Simulation summary

1. Ir2Rh5Ta4Hf2Sb7 (C2), (421) slab: r²SCAN (remark: may be polar) surface formation energy 1.8 J/m²
2. Zr2N2Te (I4/mmm): HSE06 theoretical minimum direct band gap 1.85 eV, theoretical fundamental gap including spin–orbit effects 0.33 eV, calculated density 6.49 g cm⁻³, energy relative to competing phases 65 meV atom⁻¹
3. Li3OF (Pm-3m): r²SCAN magnetic moment per atom 0.0 μB per atom
4. RhPd3ZnIn3 (R-3m), (11-20) surface: r²SCAN (remark: on the RhPdZnIn side of (11−20), nearest to Rh) Ea(H2(g) dissociative adsorption, r2SCAN) 0.05 eV
5. Pb2BF7 (R-3m): r²SCAN+rVV10 K0 26 GPa
6. Nb32Ge15B (Cm): PBEsol shear modulus G 101 GPa, Young's modulus 258 GPa
7. CaCsSb (P4/nmm): r²SCAN+rVV10 Wulff-shape surface energy Σγ_hkl A_hkl/ΣA_hkl 0.34 J/m², surface area fraction of the dominant form on the equilibrium crystal shape 51 %, equilibrium morphology flatness 2.57, degree of elongation of the equilibrium particle shape 1, sphericity of the Wulff shape 0.79, ΔEf (5 nm particle) -0.894 eV atom⁻¹
8. CrCaO3 (Pnma): r²SCAN+U volume 10 Å3/atom
9. Ba4Al6O14 (I-42m): r²SCAN clamped-ion permittivity ε∞ computed with the r2SCAN functional 2.65
10. AlGaNb (Imm2): r²SCAN calculated density 6.48 g cm⁻³, cohesive energy Ec 4.46 eV atom⁻¹, total density of states (TDOS) at EF 0.488 per eV per atom
11. Th2PO2 (P-3m1): PBEsol magnetic moment per atom 0.0 μB per atom
12. Sn2CoPr (P2_1/m), (001) slab: r²SCAN surface formation energy 1.1 J/m²